Relaxed structures from a DFT study of the ligand transfer F* + SiCl2(CH3)2 → Cl* + SiFCl(CH3)2, which hands Cl to a top In atom (originally bonded to 3 O and 3 F) on fluorinated bixbyite In2O3(111), with 3.4 F per nm²

They can include metastable forms and reference structures, such as a clean host or a free molecule. Learned potentials proposed many of the starting structures, and made any amorphous part.

A slab (C2Cl2F12H6In48O66Si), relaxed in r2SCAN+rVV10 with the first 43 atoms held:
137
Lattice="14.3236 0 0 -7.1618 12.4046 0 0 0 27.5" pbc="T T F"
F 4.151 0.143 6.001
F 12.12 3.526 6
F 5.206 8.733 6
F -0.077 6.39 6.285
F 1.662 9.144 6.285
F -1.592 9.274 6.285
O 3.451 6.006 6.653
O -3.689 6.41 6.653
O 0.23 12.391 6.653
O 8.844 3.03 6.839
O 5.36 3.228 6.839
O 7.274 6.145 6.839
O 10.521 0.148 6.889
O 2.026 3.216 6.889
O 8.93 9.039 6.889
In -1.907 5.341 7.19
In 3.485 8.084 7.189
In -1.586 11.382 7.19
In 3.672 1.929 7.34
In 7.034 1.99 7.258
In 10.812 2.217 7.339
In 9.079 5.097 7.258
In 5.366 5.315 7.258
In 6.993 8.256 7.339
In -0.003 8.269 7.433
In 1.715 5.209 7.535
In -3.512 8.311 7.535
In 1.789 11.287 7.535
In 0.351 2.24 7.654
In -5.401 10.977 7.653
In 5.042 11.591 7.654
O 1.878 0.639 7.798
O 12.827 1.309 7.797
O 6.772 10.455 7.797
O -0.246 4.362 8.107
O 3.502 10.012 8.106
O -3.265 10.432 8.107
O 5.278 0.785 8.201
O 11.001 4.179 8.202
O 5.2 7.438 8.201
O -1.668 7.31 8.318
O 1.661 7.307 8.317
O -0.001 10.191 8.318
O 7.322 2.242 9.33
O 5.456 4.944 9.325
O 8.721 5.2 9.332
O 10.551 1.84 9.545
O 3.479 2.344 9.533
O 7.447 8.215 9.535
O 1.932 4.877 9.708
O -3.915 8.285 9.705
O 1.969 11.648 9.712
O 0.297 2.026 9.833
O -5.563 11.138 9.831
O 5.26 11.648 9.833
In 2.061 0.868 10.148
In 12.544 1.35 10.142
In 5.412 1.299 10.201
In 10.494 4.044 10.209
In 5.569 7.063 10.206
In 6.879 10.183 10.152
In 0.002 4.149 10.318
In -3.585 10.33 10.306
In 3.57 10.33 10.319
In 7.164 4.127 10.367
In 8.76 1.198 10.493
In 3.824 4.223 10.458
In 1.781 6.924 10.481
In 8.898 6.979 10.463
In -2.061 7.39 10.471
In 0.275 10.49 10.472
O -0.304 6.248 10.807
O 1.902 9.023 10.795
O -1.613 9.529 10.773
O -1.92 3.392 10.917
O 5.186 9.038 10.931
O -3.261 12.372 10.93
O 6.865 0.068 11.116
O 10.834 5.931 11.12
O 3.771 6.417 11.117
O 5.594 3.05 11.376
O 8.891 3.303 11.39
O 7.001 6.028 11.379
O 1.665 0.969 12.29
O 12.666 0.956 12.29
O 7.172 10.475 12.294
O 9.109 0.797 12.521
O 0.257 3.937 12.532
O 3.327 4.078 12.46
O 9.028 7.475 12.469
O -3.891 10.209 12.508
O 3.632 10.666 12.519
O 0.364 10.256 12.741
O 1.504 6.958 12.791
O -1.874 7.633 12.843
In -0.346 6.048 13.019
In 2.083 9.091 13.005
In -1.76 9.694 12.95
In -1.7 3.067 13.076
In 5.357 9.393 13.097
In -3.677 12.348 13.093
In -7.149 12.4 13.159
In 7.255 0.037 13.292
In 3.501 6.057 13.311
In 10.64 6.336 13.313
In 10.896 0.193 13.431
In 1.899 2.926 13.446
In 8.74 9.296 13.435
In 8.957 2.952 13.474
In 5.222 3.182 13.452
In 7.276 6.281 13.46
O -2.047 5.046 13.711
O 3.789 8.13 13.746
O -1.807 11.615 13.772
O 7.033 2.135 13.864
O 8.952 5.048 13.881
O 5.457 5.246 13.878
O 3.666 1.839 14.005
O 10.901 2.27 13.979
O 6.921 8.305 14.008
F 0.069 1.873 14.329
F -5.54 11.412 14.327
F 5.54 11.506 14.326
F 2.222 4.737 14.658
F -4.145 8.143 14.659
F 0.886 8.745 15.082
Cl 1.968 11.805 15.196
H -2.225 8.86 15.782
Cl -0.296 6.324 16.099
H -1.305 10.323 16.23
Si 0.096 8.324 16.435
C -1.479 9.27 16.471
H -1.927 9.224 17.467
H 2.183 7.97 17.638
C 1.266 8.53 17.83
H 1.524 9.586 17.941
H 0.834 8.175 18.766

A slab (C2Cl2F12H6In48O66Si), relaxed in r2SCAN+rVV10 with the first 43 atoms held:
137
Lattice="14.3236 0 0 -7.1618 12.4046 0 0 0 27.5" pbc="T T F"
F 4.151 0.143 6.001
F 12.12 3.526 6
F 5.206 8.733 6
F -0.077 6.39 6.285
F 1.662 9.144 6.285
F -1.592 9.274 6.285
O 3.451 6.006 6.653
O -3.689 6.41 6.653
O 0.23 12.391 6.653
O 8.844 3.03 6.839
O 5.36 3.228 6.839
O 7.274 6.145 6.839
O 10.521 0.148 6.889
O 2.026 3.216 6.889
O 8.93 9.039 6.889
In -1.907 5.341 7.19
In 3.485 8.084 7.189
In -1.586 11.382 7.19
In 3.672 1.929 7.34
In 7.034 1.99 7.258
In 10.812 2.217 7.339
In 9.079 5.097 7.258
In 5.366 5.315 7.258
In 6.993 8.256 7.339
In -0.003 8.269 7.433
In 1.715 5.209 7.535
In -3.512 8.311 7.535
In 1.789 11.287 7.535
In 0.351 2.24 7.654
In -5.401 10.977 7.653
In 5.042 11.591 7.654
O 1.878 0.639 7.798
O 12.827 1.309 7.797
O 6.772 10.455 7.797
O -0.246 4.362 8.107
O 3.502 10.012 8.106
O -3.265 10.432 8.107
O 5.278 0.785 8.201
O 11.001 4.179 8.202
O 5.2 7.438 8.201
O -1.668 7.31 8.318
O 1.661 7.307 8.317
O -0.001 10.191 8.318
O 7.312 2.253 9.324
O 5.454 4.944 9.325
O 8.723 5.213 9.328
O 10.553 1.846 9.532
O 3.476 2.337 9.541
O 7.446 8.224 9.54
O 1.935 4.872 9.705
O -3.915 8.289 9.709
O 1.973 11.646 9.705
O 0.293 2.018 9.838
O -5.561 11.139 9.839
O 5.26 11.646 9.838
In 2.056 0.866 10.165
In 5.417 1.294 10.204
In 12.536 1.35 10.151
In 10.497 4.05 10.207
In 5.571 7.069 10.207
In 6.881 10.189 10.17
In -0.002 4.14 10.308
In -3.587 10.331 10.321
In 3.568 10.329 10.322
In 7.162 4.136 10.363
In 8.756 1.206 10.455
In 3.826 4.219 10.461
In 1.79 6.92 10.47
In 8.897 6.983 10.462
In -2.063 7.399 10.468
In 0.276 10.491 10.469
O -0.307 6.247 10.778
O 1.899 9.018 10.789
O -1.615 9.535 10.786
O -1.928 3.393 10.934
O 5.189 9.043 10.943
O -3.26 12.374 10.94
O 6.874 0.063 11.112
O 10.845 5.932 11.128
O 3.778 6.416 11.115
O 5.597 3.049 11.377
O 8.887 3.33 11.376
O 7.001 6.031 11.377
O 1.657 0.944 12.325
O 12.637 0.956 12.293
O 7.175 10.488 12.332
O 9.128 0.853 12.457
O 0.258 3.933 12.504
O 3.326 4.08 12.464
O 9.035 7.469 12.466
O -3.896 10.222 12.541
O 3.61 10.649 12.526
O 0.38 10.247 12.745
O 1.51 6.936 12.762
O -1.866 7.629 12.837
In -0.341 6.036 12.962
In 2.071 9.069 13.005
In -1.742 9.693 12.969
In -1.707 3.059 13.101
In 5.344 9.39 13.109
In -3.622 12.365 13.101
In 14.284 0.014 13.18
In 7.336 0.016 13.303
In 3.506 6.05 13.307
In 10.649 6.324 13.314
In 10.826 0.174 13.446
In 1.894 2.925 13.436
In 8.962 2.951 13.455
In 5.245 3.17 13.457
In 7.276 6.262 13.457
In 8.74 9.255 13.463
O -2.008 5.056 13.761
O 3.773 8.12 13.756
O -1.755 11.621 13.767
O 7.055 2.116 13.87
O 8.962 5.042 13.875
O 5.46 5.232 13.878
O 3.676 1.857 14.005
O 10.89 2.254 14.011
O 6.902 8.275 13.992
F 0.008 1.937 14.318
F 5.447 11.52 14.337
F 2.157 4.751 14.648
F 1.925 11.912 14.636
F -4.14 8.05 14.673
F 0.569 8.512 14.973
Cl -5.548 11.42 14.964
H -1.051 6.038 15.895
H -2.385 8.802 15.897
H -1.412 10.26 16.242
H 0.678 5.886 16.291
Si -0.065 8.219 16.453
C -1.601 9.224 16.538
C -0.254 6.393 16.559
H -0.522 6.09 17.573
H -1.999 9.239 17.555
Cl 1.347 8.895 17.762

A slab (ClF11In48O66), relaxed in r2SCAN+rVV10 with the first 43 atoms held:
126
Lattice="14.3236 0 0 -7.1618 12.4046 0 0 0 27.5" pbc="T T F"
F 4.151 0.143 6.001
F 12.12 3.526 6
F 5.206 8.733 6
F -0.077 6.39 6.285
F 1.662 9.144 6.285
F -1.592 9.274 6.285
O 3.451 6.006 6.653
O -3.689 6.41 6.653
O 0.23 12.391 6.653
O 8.844 3.03 6.839
O 5.36 3.228 6.839
O 7.274 6.145 6.839
O 10.521 0.148 6.889
O 2.026 3.216 6.889
O 8.93 9.039 6.889
In -1.907 5.341 7.19
In 3.485 8.084 7.189
In -1.586 11.382 7.19
In 3.672 1.929 7.34
In 7.034 1.99 7.258
In 10.812 2.217 7.339
In 9.079 5.097 7.258
In 5.366 5.315 7.258
In 6.993 8.256 7.339
In -0.003 8.269 7.433
In 1.715 5.209 7.535
In -3.512 8.311 7.535
In 1.789 11.287 7.535
In 0.351 2.24 7.654
In -5.401 10.977 7.653
In 5.042 11.591 7.654
O 1.878 0.639 7.798
O 12.827 1.309 7.797
O 6.772 10.455 7.797
O -0.246 4.362 8.107
O 3.502 10.012 8.106
O -3.265 10.432 8.107
O 5.278 0.785 8.201
O 11.001 4.179 8.202
O 5.2 7.438 8.201
O -1.668 7.31 8.318
O 1.661 7.307 8.317
O -0.001 10.191 8.318
O 7.32 2.234 9.335
O 5.451 4.945 9.328
O 8.72 5.196 9.333
O 10.55 1.84 9.547
O 3.479 2.345 9.533
O 7.449 8.212 9.533
O 1.935 4.88 9.707
O -3.915 8.284 9.704
O 1.966 11.646 9.713
O 0.295 2.025 9.831
O -5.562 11.138 9.829
O 5.264 11.65 9.831
In 2.061 0.869 10.146
In 12.543 1.353 10.147
In 6.882 10.181 10.149
In 5.415 1.292 10.205
In 10.493 4.041 10.21
In 5.567 7.061 10.208
In 0.003 4.145 10.309
In -3.585 10.331 10.306
In 3.577 10.335 10.309
In 7.16 4.123 10.369
In 8.76 1.194 10.502
In 3.822 4.221 10.464
In 1.785 6.932 10.476
In 8.897 6.974 10.464
In -2.066 7.394 10.469
In 0.27 10.486 10.474
O -0.294 6.255 10.789
O 1.9 9.031 10.796
O -1.613 9.533 10.778
O -1.921 3.398 10.925
O 5.188 9.036 10.925
O -3.263 12.374 10.929
O 6.868 0.054 11.129
O 10.838 5.925 11.125
O 3.761 6.425 11.125
O 5.591 3.045 11.379
O 8.887 3.297 11.391
O 6.997 6.023 11.379
O 1.663 0.976 12.287
O 12.667 0.963 12.292
O 7.175 10.478 12.289
O 9.105 0.792 12.531
O 0.26 3.942 12.512
O 3.326 4.089 12.466
O 9.024 7.47 12.465
O -3.898 10.211 12.501
O 3.648 10.675 12.494
O 1.487 6.992 12.831
O -1.881 7.626 12.816
O 0.353 10.215 12.793
In -0.347 6.046 12.976
In 2.107 9.121 12.993
In -1.783 9.685 12.964
In -1.693 3.077 13.09
In 5.366 9.401 13.093
In -3.683 12.352 13.095
In 0.013 -0.001 13.154
In 7.255 0.025 13.311
In 3.495 6.064 13.322
In 10.645 6.341 13.322
In 10.901 0.196 13.433
In 1.896 2.932 13.445
In 8.741 9.293 13.436
In 8.954 2.952 13.476
In 5.223 3.182 13.458
In 7.277 6.281 13.46
O 3.79 8.143 13.742
O -2.014 5.067 13.751
O -1.813 11.615 13.754
O 7.034 2.13 13.866
O 8.958 5.049 13.875
O 5.455 5.25 13.874
O 3.662 1.846 14.001
O 10.902 2.277 13.972
O 6.921 8.305 14.001
F 0.059 1.892 14.317
F -5.541 11.421 14.316
F 5.542 11.506 14.317
F 2.17 4.765 14.636
F -4.132 8.149 14.631
Cl 2.001 11.692 15.149
